A Sn–Mn defect pair (Sn_Ga–Mn_Ga) in wurtzite GaN (charge 0, spin 5/2, about C1 symmetry, nucleus: Ga with 4 N at 1.90 to 1.96 Å, 3.17 Å from the atom with the most spin, mean of 2 alike) was studied in PBEsol on HSE06 geometries (remark: the isotropic part lacks core polarization), where its Fermi contact term for ⁶⁹Ga equals 12.7 MHz and its b(⁶⁹Ga) (axial hf term, A∥ = a + 2b) equals 0.66 MHz.